We ran r2SCAN on LuTaS4 in C2/c and found that its mean distance from the Ta site to its 6 nearest neighbours is 2.462 Å.